Simulation summary

crystal  space group  case  functional  remark  result
HfSiO4  I41/amd  B on Si's site, charge 0, spin 1/2, about Cs symmetry  PBEsol on HSE06 geometries  -  N↑ − N↓ summed over all B atoms -0.01 electrons; N↑ − N↓ summed over all Hf atoms -0.02 electrons; N↑ − N↓ summed over all O atoms 1.04 electrons; N↑ − N↓ summed over all Si atoms 0.00 electrons
c-silicon  -  substitutional boron atom adjacent to a substitutional gallium atom (B_Si–Ga_Si), S = 1/2 center, net charge -1, symmetry ~C3v  r²SCAN on HSE06 geometries  probably depends on the cell's size  N↑ − N↓ summed over all B atoms 0.19 electrons; N↑ − N↓ summed over all Ga atoms 0.09 electrons; N↑ − N↓ summed over all Si atoms 0.72 electrons
zinc-blende GeSi  F-43m  boron interstitial defect (B_i), chemically ordered alloy, defect charge 0, total spin 1/2, approximate point group Cs  DD-PBE0 on HSE06 geometries  this charge is never the stable one  N↑ − N↓ summed over all B atoms 0.01 electrons; N↑ − N↓ summed over all Ge atoms 0.66 electrons; N↑ − N↓ summed over all Si atoms 0.33 electrons
sinoite (disilicon dinitride oxide)  -  boron on the silicon site adjacent to a hydrogen interstitial defect (B_Si–H_i), charge state +1, total spin 1/2, approximate point group C1  HSE06  -  N↑ − N↓ summed over all B atoms -0.01 electrons; N↑ − N↓ summed over all H atoms 0.00 electrons; N↑ − N↓ summed over all N atoms 0.93 electrons; N↑ − N↓ summed over all O atoms 0.08 electrons; N↑ − N↓ summed over all Si atoms 0.00 electrons
wurtzite gallium(III) nitride  -  boron on the gallium site adjacent to a gallium vacancy (B_Ga–V_Ga), net charge -1, spin quantum number 1, approx. C1 local symmetry  PBEsol on HSE06 geometries  -  N↑ − N↓ summed over all B atoms -0.01 electrons; N↑ − N↓ summed over all Ga atoms 0.02 electrons; N↑ − N↓ summed over all N atoms 1.99 electrons
alpha-quartz SiO2  P3221  B on Si's site next to Ge on Si's site, charge +1, spin 1, about C1 symmetry  HSE06  HSE06, which gave the structure, may spread the hole too far  N↑ − N↓ summed over all B atoms -0.04 electrons; N↑ − N↓ summed over all Ge atoms 0.00 electrons; N↑ − N↓ summed over all O atoms 2.05 electrons; N↑ − N↓ summed over all Si atoms -0.01 electrons
beta-Si3N4  P63/m  B on Si's site next to a vacancy of N, charge +1, spin 1/2, on the N site with 3 Si at a mean 1.73 Å, about Cs symmetry  r²SCAN on HSE06 geometries  this charge is never the stable one  N↑ − N↓ summed over all B atoms 0.01 electrons; N↑ − N↓ summed over all N atoms 0.34 electrons; N↑ − N↓ summed over all Si atoms 0.64 electrons
4H-SiC  P63mc  B on C's site next to B on Si's site, 4H polytype, charge -1, spin 1/2, on the hexagonal site of Si and the quasi-cubic site of C, about Cs symmetry  r²SCAN on HSE06 geometries  -  N↑ − N↓ summed over all B atoms 0.57 electrons; N↑ − N↓ summed over all C atoms 0.31 electrons; N↑ − N↓ summed over all Si atoms 0.11 electrons
boron nitride  F-43m  oxygen on the nitrogen site (O_N), charge state 0, total spin 1/2, approximate point group Td (-43m)  r²SCAN on HSE06 geometries  this charge is never the stable one; may not be the lowest state of this charge; not fully relaxed; the cell is far too small for this state  N↑ − N↓ summed over all B atoms 0.77 electrons; N↑ − N↓ summed over all N atoms 0.21 electrons; N↑ − N↓ summed over all O atoms 0.02 electrons
monoclinic hafnia  -  boron interstitial defect (B_i), charge state +2, total spin 1/2, approximate point group C1  HSE06  this charge is never the stable one  N↑ − N↓ summed over all B atoms 0.50 electrons; N↑ − N↓ summed over all Hf atoms 0.16 electrons; N↑ − N↓ summed over all O atoms 0.34 electrons
alpha-germanium  -  substitutional boron atom adjacent to a single vacancy (B_Ge–V_Ge), S = 1/2 center of roughly Cs symmetry in charge state 0, lattice constants from experiment  DD-PBE0 on HSE06 geometries  sensitive to the k-mesh  N↑ − N↓ summed over all B atoms 0.01 electrons; N↑ − N↓ summed over all Ge atoms 0.99 electrons
diamond (carbon)  -  substitutional boron atom adjacent to a single vacancy (B_C–V_C), charge state -1, S = 1, approximately C_3v symmetry  PBEsol on HSE06 geometries  -  N↑ − N↓ summed over all B atoms -0.03 electrons; N↑ − N↓ summed over all C atoms 2.03 electrons